DFT results

formula, space group, case, theory, remark, γ_surf [J/m^2]
Sc4AgZn3, R-3m, (10-10) surface, DFT-r2SCAN, -, 1.49
YScO2(O2), Cm, (201) surface, DFT-r2SCAN, -, 1.04
ZrNb5C4, "C2/m, No. 12", (001) slab, DFT-r2SCAN, -, 2.72
MgZrAl2, "P4/mmm, No. 123", (100) slab, DFT-r2SCAN, -, 1.50
PrAuSb2, "P4/nmm, No. 129", (111) slab, r²SCAN+rVV10, -, 0.93
ordered CuIn0.5Ga0.5TeSe, "C2, No. 5", (001) slab, r²SCAN+rVV10, -, 0.51
LuRh3C, "Pm-3m, No. 221", (211) slab, DFT-r2SCAN, -, 2.14
MgB2C2, Cmce, (112) surface, DFT-r2SCAN, -, 1.87
Sc12Ni5Al, Immm, "(101) surface, no spin", DFT-r2SCAN, -, 1.44
GdMoO4F, "P2_1/c, No. 14", (110) slab, DFT-r2SCAN, -, 0.58
CeAu2In, Fm-3m, (311) surface, DFT-PBEsol, perhaps lowered by a distortion, 1.19
Nb6PtCu, "Pm-3, No. 200", (312) slab, DFT-r2SCAN, -, 2.51
Ru2CrGe, Fm-3m, (111) surface, DFT-r2SCAN, may be polar, 2.88
LaIrSi, P213, (210) surface, DFT-r2SCAN, -, 1.46
SrCd2As2, P-3m1, (0001) surface, DFT-r2SCAN, -, 0.51
Ta3Fe8Ga, "P3m1, No. 156", (01-11) slab, DFT-r2SCAN, -, 2.62